lanthanum platinum germanide LaPtGe2 [No. 71] by r2SCAN meta-GGA → V/N 20.9 Å^3/atom
potassium copper selenide K3Cu4Se4 [No. 10] by DFT (PBE) → formation enthalpy -0.63 eV per atom